First-principles data

compound; case; method; remark; share of the conduction band minimum on layer 5 from the bottom [%]; share of the conduction band minimum on layer 6 from the bottom [%]
a 6-layer stack of WS2 in AbA BcB CaC AbA CaC BcB stacking; sites lettered from the bottom, anions in capitals; r2SCAN+rVV10; not checked against measurements; 0.00; 0.00
6-layer MoS2 slab in AbA CaC AbA BcB AbA BcB registry; sites lettered from the bottom, anions in capitals; r2SCAN+rVV10; not checked against measurements; 0.00; 0.00